First-principles data

* ordered Sc0.5In0.5N in R-3m, (10-10) in-plane biaxial strain of -1.2%: PBEsol lattice constant a 3.258 Å, lattice constant c 15.37 Å, density 6.688 g/cm³, mean distance to the nearest neighbour 2.240 Å, shortest distance from N to its first shell of neighbours 2.220 Å, longest distance from N to its first shell of neighbours 2.330 Å
* body-centered cubic sodium: PBEsol (remark: doubtful) lattice constant a 4.176 Å, mean distance to the nearest neighbour 3.617 Å, shortest distance from Na to its first shell of neighbours 3.617 Å, longest distance from Na to its first shell of neighbours 3.617 Å [observed: a = 4.282 Å (bcc, 293 K)]
* ordered Hf0.5Zr0.25Ti0.25N in I4/mmm: PBEsol lattice constant a 4.459 Å, lattice constant c 8.892 Å, density 10.37 g/cm³, mean distance to the nearest neighbour 2.206 Å
* wurtzite CdSe in P63mc, at 1 GPa: PBEsol lattice constant a 4.281 Å, lattice constant c 6.990 Å, density 5.729 g/cm³, mean distance to the nearest neighbour 2.620 Å, shortest distance from Se to its first shell of neighbours 2.620 Å, longest distance from Se to its first shell of neighbours 2.625 Å [observed: CdSe (P63mc) at ambient pressure: a = 6.05 Å, density = 5.74 g/cm³ (300 K)]
* cubic ReO3 in Pm-3m, at 15 GPa: PBEsol lattice constant a 3.702 Å, density 7.663 g/cm³, mean distance to the nearest neighbour 1.851 Å, shortest distance from Re to its first shell of neighbours 1.851 Å, longest distance from Re to its first shell of neighbours 1.851 Å, change in volume -5.035 % [observed: ReO3 (Pm-3m) at ambient pressure: density = 7.4 g/cm³; ReO3 (ReO3 type, simple cubic, Pm-3m) at ambient pressure: a = 3.742 Å]
* B1 lead selenide: PBEsol lattice constant a 6.104 Å, density 8.359 g/cm³, mean distance to the nearest neighbour 3.052 Å, shortest distance from Pb to its first shell of neighbours 3.052 Å, longest distance from Pb to its first shell of neighbours 3.052 Å [observed: a = 6.15 Å (NaCl type), density = 8.2 g/cm³ (clausthalite)]
* osmium in P6_3/mmc: PBEsol lattice constant a 2.727 Å, lattice constant c 4.309 Å, density 22.76 g/cm³, mean distance to the nearest neighbour 2.668 Å, shortest distance from Os to its first shell of neighbours 2.668 Å, longest distance from Os to its first shell of neighbours 2.727 Å [observed: a = 2.735, c = 4.318 Å (hcp), density = 22.48 g/cm³ (directly measured)]
* scheelite-type NaO4I: r2SCAN (remark: doubtful) lattice constant a 5.302 Å, lattice constant c 11.76 Å, mean distance to the nearest neighbour 1.899 Å [observed: a = 5.34, c = 11.956 Å (scheelite, 303 K, X-ray powder diffraction)]